Computed values

We ran r²SCAN on Ir2Ca2Ge2B (#12) and found that its elastic constant C44 is 34.1 GPa, its elastic constant C55 is 57.5 GPa, its elastic constant C66 is 57.3 GPa, its elastic constant C15 is -15.3 GPa, its elastic constant C25 is 9.2 GPa and its elastic constant C35 is 21.8 GPa.
We ran r2SCAN+U+rVV10 on VCeKCl6 (#163) and found that its volume per atom is 29.4 Å³ per atom.